{"compound": "GaSc5N6", "space_group": "P-3m1, no. 164", "system": "neutral N vacancy defect (v_N) (site 3 of 3), 48-atom host supercell, chemical potentials taken from the elemental phases", "method": "SevenNet-l3i5 (machine-learned potential)", "E_f [eV]": 2.17}
{"compound": "AlTi2N", "space_group": "P63/mmc, no. 194", "system": "neutral O interstitial (O_i), 32-atom host supercell, chemical potentials taken from the elemental phases", "method": "DFT-PBEsol", "E_f [eV]": -3.58}
{"compound": "AgLi", "space_group": "P3m1, no. 156", "system": "neutral Ag vacancy defect (v_Ag) (site 1 of 2), 36-atom supercell, Ag-rich conditions", "method": "r²SCAN+D4", "E_f [eV]": 1.01}
{"compound": "ordered In0.5Al1.5O3", "space_group": "Cm, no. 8", "system": "neutral O vacancy defect (v_O) (next to 3 Al), 30-atom host supercell, chemical potentials taken from the elemental phases", "method": "DFT-PBEsol", "E_f [eV]": 6.66}